Crystal	Space group	Functional	Direction-averaged hole mass mh (harmonic mean) [m_e]
LuNbO₈TaY	P2	r2SCAN meta-GGA	1.793